## TaV₂Nb₃N₆ (space group P6̄2m)
MS2 results
D(E) averaged from about 0.4 eV below to about 0.4 eV above E_F: 0.119 states/eV per atom

## Rh₂CoNiTi₄ (space group P4/mmm)
LDA results
D(E) averaged from about 0.4 eV below to about 0.4 eV above E_F: 1.237 states/eV per atom
spin polarization near the Fermi level: 1.57 %
maximum site-projected spin moment: 0.509 Bohr magnetons

## Ga₄AsSb₃ (space group P3m1), neutral Ga vacancy (site 3 of 4), 32-atom cell
PBE results
D(E) averaged from about 0.4 eV below to about 0.4 eV above E_F: 0.245 states/eV per atom

## Mo₄SSeTe₆, neutral Mo vacancy (next to 2 Mo, 1 S and 5 Te) in a sheet, 24-atom cell
PBEsol results
D(E) averaged from about 0.4 eV below to about 0.4 eV above E_F: 0.411 states/eV per atom

## Al₄N₃P (space group P3m1), C incorporated on the N sublattice (site 3 of 3), 8.33% C
rSCAN results
D(E) averaged from about 0.4 eV below to about 0.4 eV above E_F: 0.047 states/eV per atom

## Si₃C (space group R3̄m), neutral Si vacancy (next to 4 Si), 32-atom cell
r2SCAN results
D(E) averaged from about 0.4 eV below to about 0.4 eV above E_F: 0.136 states/eV per atom

## ZrMoCS (space group P6̄m2)
rev-vdW-DF2 results
D(E) averaged from about 0.4 eV below to about 0.4 eV above E_F: 0.505 states/eV per atom

## NbMoSe4 (space group P-6m2), S substituting for Se (next to 3 Nb), 1 in 16
PBEsol results
remark: doubtful
D(E) averaged from about 0.4 eV below to about 0.4 eV above E_F: 0.387 states/eV per atom

## LaPd₂Ge₂ (space group I4/mmm), Zr incorporated on the La sublattice, 1 in 5
r2SCAN results
D(E) averaged from about 0.4 eV below to about 0.4 eV above E_F: 0.502 states/eV per atom

## gadolinium antimonide (GdSb) (space group Fm3̄m), neutral Gd self-interstitial, 32-atom cell
PBEsol results
D(E) averaged from about 0.4 eV below to about 0.4 eV above E_F: 0.592 states/eV per atom
spin polarization near the Fermi level: -60.99 %
net spin magnetic moment per cell: 118.5 Bohr magnetons
maximum site-projected spin moment: 6.940 Bohr magnetons

## Mn₃CuAs₂ (space group P4mm), P incorporated on the As sublattice (next to 4 Cu and 5 Mn), 25% P
PBEsol results
D(E) averaged from about 0.4 eV below to about 0.4 eV above E_F: 0.618 states/eV per atom
spin polarization near the Fermi level: -31.67 %
net spin magnetic moment per cell: 13.03 Bohr magnetons
maximum site-projected spin moment: 3.110 Bohr magnetons

## W₆Re (space group P1̄)
r2SCAN results
D(E) averaged from about 0.4 eV below to about 0.4 eV above E_F: 0.566 states/eV per atom